First-principles data

According to r2SCAN+rVV10, ScTe$_4$Zr$_2$ [C2/m] has a wavelength of the reflectance dip of 680 nm and a R$_{min}$ at the reflectivity dip of 29 %.